Q: What does HISS give for the (11-20) face of Ca₂HN (space group R-3m) (10.6 Å thick) (remark: doubtful: it includes the strain energy of another functional's geometry)?
A: The surface energy per unit area is 1.30 J/m².

Task: estimate the PBEsol result for neutral antisite Ru on the Ti sublattice (Ru_Ti) in K₂O₆RuTi (space group Fm-3m) (40-atom cell, chemical potentials of the pure elements).
Answer: defect formation energy 6.24 eV

Task: estimate the PBEsol result for Mn incorporated on the Mo sublattice (Mn_Mo) in Chevrel-phase Mo₃S₄ (1 of 12 replaced).
Answer: substitution energy 0.16 eV

Task: estimate the MACE-MPA-0 (machine-learned potential) result for neutral antisite C on the N sublattice (C_N) in a sheet of C₄CuN₄Ni (20-atom cell, chemical potentials of the pure elements).
Answer: defect formation energy 2.92 eV

Task: estimate the r2SCAN result for the (110) face of Al₄Ni₃Ru₂Ti (space group P4mm) (6.3 Å thick).
Answer: surface energy per unit area 2.02 J/m²

Q: What does TM give for a neutral missing Mn atom (V_Mn) in Al₄Cu₃Mn (space group P4/mmm) (32-atom cell, chemical potentials of the pure elements) (remark: doubtful: it includes the strain energy of another functional's geometry)?
A: The defect formation energy is 1.70 eV.

Task: estimate the HSE06 result for the (11-20) surface of Ba2CuZn (space group R3m) (4.5 Å film).
Answer: WF 2.45 eV

Q: What does MACE-MPA-0 (machine-learned potential) give for a neutral missing Nb atom (V_Nb) (site 4 of 7) in ordered Ta₀.₀₆₂₅Nb₀.₉₃₇₅ (space group Cmmm) (32-site supercell, μ_Nb at the Nb-rich limit) (remark: doubtful: it relaxed to a cell whose proportions differ from the given one's by over 8%)?
A: The defect formation energy is 2.67 eV.

Task: estimate the r2SCAN result for Cd incorporated on the Cu sublattice (Cd_Cu) in Co₂CuHf₃ (space group P4/mmm) (1 of 4 replaced) (remark: doubtful: the cells may be in different spin or electronic states, so their differences needn't come from the stated change).
Answer: substitution energy -1.71 eV

Q: What does SOGGA give for Co₂CuNb₂ (space group P4/mbm)?
A: The volume per atom is 13.5 A^3/atom.

Task: estimate the rVV10 result for neutral antisite Ta on the Nb sublattice (Ta_Nb) in Nb₂S₈TaW (space group Imm2) (24-atom cell, chemical potentials of the pure elements) (remark: doubtful: the cells may differ in a second way, such as a distortion that only some of them made, so their differences needn't come from the stated change).
Answer: defect formation energy 0.01 eV

Task: estimate the MACE-MPA-0+D3(BJ) (machine-learned potential) result for ordered Sr₀.₈Ca₀.₂O (space group I4/m).
Answer: Voigt–Reuss–Hill shear modulus 63.36 GPa, E_VRH 155.0 GPa, elastic constant C11 185.0 GPa, elastic constant C12 50.55 GPa, elastic constant C13 44.66 GPa and elastic constant C33 189.8 GPa

Task: estimate the HSE06 result for the (0001) face of TiZn₆ (space group R-3m) (6.9 Å thick).
Answer: DOS within ~0.2 eV of EF 0.469 states/eV per atom

Q: What does PBEsol give for the (010) surface of Au4ZnGe (space group Fddd) (8.9 Å film)?
A: The WF is 5.00 eV.

Task: estimate the r2SCAN result for As incorporated on the Si sublattice (As_Si) (site 4 of 4) in CuLa₂NiSi₄ (space group C2) (1 of 16 replaced).
Answer: a 4.285 Å, cell parameter along the b axis 16.73 Å, cell length c 4.119 Å, average of the 4 shortest interatomic distances from the doping site 2.450 Å and change in average atomic volume 0.727 %

Q: What does HSE06 give for Mg3Se2Te (space group Cc)?
A: The computed maximum bandgap in the neighbourhood of the Fermi energy is 3.200 eV and the computed gap between the highest occupied and lowest unoccupied levels is 3.200 eV.

Task: estimate the DD-RSH-CAM result for neutral antisite Zn on the Cd sublattice (Zn_Cd) in CdMgO₃Zn (space group C2/m) (supercell size: 36 atoms).
Answer: computed maximum bandgap in the neighbourhood of the Fermi energy 3.504 eV and computed gap between the highest occupied and lowest unoccupied levels 3.504 eV

Q: What does r2SCAN give for the (001) face of Al₂PdPt₈ (space group C2/m) (11.9 Å thick)?
A: The surface energy per unit area is 1.94 J/m².

Q: What does r2SCAN give for Au₄CrPd₄ (space group I4/mmm) (remark: not the ground state)?
A: The DOS within ~0.2 eV of EF is 0.550 states/eV per atom, the spin polarisation in the vicinity of the Fermi level is 41.26 % and the largest local spin magnetic moment μ_spin is 3.665 μ_B.

Q: What does PBEsol give for Hf substituting for Ca in Ba2CaMg3 (space group P4/mmm) (1 in 4)?
A: The substitution energy is 1.44 eV.

Q: What does PET-OMat-S (machine-learned potential) give for a neutral missing Ni atom (V_Ni) (site 1 of 2) in Ni₃RuY₄ (space group P4/mmm) (32-atom cell, chemical potentials of the pure elements)?
A: The defect formation energy is 0.96 eV.

Q: What does rev-vdW-DF2 give for Bi incorporated on the Mo sublattice (Bi_Mo) in MoTe₈TiW₂ (space group P1) (1 of 4 replaced)?
A: The DOS within ~0.4 eV of EF is 0.453 states/eV per atom.

Task: estimate the SevenNet-0+D3(BJ) (machine-learned potential) result for a two-dimensional crystal of H₂ILa (space group R-3m) (1 monolayer).
Answer: enthalpy of formation -1.14 eV/atom

Task: estimate the r²SCAN+D3(BJ) result for SSe₆TeZr₄ (space group Pm).
Answer: mass per unit volume 5.238 g cm⁻³, mean nearest-neighbour distance 2.669 Å, a 6.570 Å, cell parameter along the b axis 3.806 Å, cell length c 12.66 Å and β angle of the conventional unit cell 90.07 °